According to r²SCAN, an O atom (bonded to 1 In, 2 Ga and 1 Zn; 3.28 Å from the defect) at interstitial H (charge -1; as a hydroxyl; nearest metals Zn at 2.5 Å, Zn at 2.6 Å, In at 2.6 Å, In at 2.8 Å and Ga at 2.9 Å) in amorphous InGaZnO4 (remark: such values missed their lab check; a learned potential made the glass; metals trap two of the electrons, and in HSE06 such forms are almost never as stable as charge +1; includes a lasting rearrangement of the glass) has a ¹⁷O NMR quadrupolar coupling parameter C_Q of -2.20 MHz and an EFG asymmetry parameter η of 0.15.
According to LAK on r²SCAN geometries, an O atom (bonded to 1 In, 2 Ga and 1 Zn at 1.91 to 2.20 Å) in amorphous indium gallium zinc oxide with an atomic ratio of In:Ga:Zn = 1:3:2 (defect-free, quenched sample 5) (remark: such values missed their lab check; a learned potential made the glass) has a ¹⁷O NMR quadrupolar coupling parameter C_Q of 2.37 MHz.
According to r²SCAN, an O atom (bonded to 3 Ga; 3.20 Å from the defect) at interstitial H (charge +1; as a hydroxyl; nearest metals Ga at 2.4 Å, Ga at 2.5 Å, In at 2.6 Å, In at 2.9 Å and In at 3.1 Å) in amorphous In-Ga-O with In:Ga = 1:2 (remark: such values missed their lab check; a learned potential made the glass) has a ¹⁷O NMR quadrupolar coupling parameter C_Q of 6.28 MHz and an EFG asymmetry parameter η of 0.30.
According to HSE06 on r²SCAN geometries, an O atom (bonded to 1 In and 2 Ga; 2.85 Å from the defect) at an O vacancy (charge 0; the missing O was bonded to 1 In, 1 Ga and 1 Zn; nearest metals Ga at 1.4 Å, In at 1.8 Å, Zn at 2.0 Å, In at 3.6 Å and In at 3.8 Å) in amorphous In-Ga-Zn oxide (In:Ga:Zn = 2:1:1) (remark: such values missed their lab check; a learned potential made the glass) has a ¹⁷O NMR quadrupolar coupling parameter C_Q of 5.25 MHz.